Calculated properties

- KNaYF5 [C2/c]: r2SCAN meta-GGA V_zz(K) 2.75 ×10²¹ V/m², quadrupole asymmetry parameter for potassium 0.62, K NQCC (absolute value) 4.01 MHz, highest NQR transition frequency for K 2.13 MHz, V_zz(Na) 0.96 ×10²¹ V/m², quadrupole asymmetry parameter for sodium 0.58
- CaPdPt [Imma]: r2SCAN meta-GGA V_zz(Ca) 0.21 ×10²¹ V/m², quadrupole asymmetry parameter for calcium 0.84, Ca NQCC (absolute value) 0.202 MHz, highest NQR transition frequency for Ca 0.040 MHz, V_zz(Pd) -11.3 ×10²¹ V/m², quadrupole asymmetry parameter for palladium 0.14
- C6H12PON3 [R3m]: r2SCAN+rVV10 V_zz(N) -10.9 ×10²¹ V/m², quadrupole asymmetry parameter for nitrogen 0.19, N NQCC (absolute value) 5.38 MHz, highest NQR transition frequency for N 4.29 MHz
- SrMg8Ag4 [I4/mmm]: r2SCAN meta-GGA V_zz(Sr) 0.63 ×10²¹ V/m², quadrupole asymmetry parameter for strontium 0.00, Sr NQCC (absolute value) 4.67 MHz, highest NQR transition frequency for Sr 0.779 MHz, V_zz(Ag) -3.93 ×10²¹ V/m², quadrupole asymmetry parameter for silver 0.51
- Na3MgIn3I8 [R-3m]: r2SCAN+rVV10 V_zz(Na) 0.159 ×10²¹ V/m², quadrupole asymmetry parameter for sodium 0.45, Na NQCC (absolute value) 0.399 MHz, highest NQR transition frequency for Na 0.206 MHz, V_zz(Mg) 0.019 ×10²¹ V/m², quadrupole asymmetry parameter for magnesium 0.00
- Nb2MoPd [P4/mmm]: r2SCAN meta-GGA V_zz(Nb) 2.97 ×10²¹ V/m², quadrupole asymmetry parameter for niobium 0.00, Nb NQCC (absolute value) 23.0 MHz, highest NQR transition frequency for Nb 3.84 MHz, V_zz(Mo) 4.48 ×10²¹ V/m², quadrupole asymmetry parameter for molybdenum 0.00
- La3NiAl2O9 [P321]: r2SCAN+U V_zz(Ni) 0.09 ×10²¹ V/m², quadrupole asymmetry parameter for nickel 0.00, Ni NQCC (absolute value) 0.362 MHz, highest NQR transition frequency for Ni 0.181 MHz
- Cs2TlInI6 [R-3]: r2SCAN+rVV10 V_zz(In) 0.24 ×10²¹ V/m², quadrupole asymmetry parameter for indium 0.00, In NQCC (absolute value) 4.47 MHz, highest NQR transition frequency for In 0.744 MHz, V_zz(I) 41.3 ×10²¹ V/m², quadrupole asymmetry parameter for iodine 0.05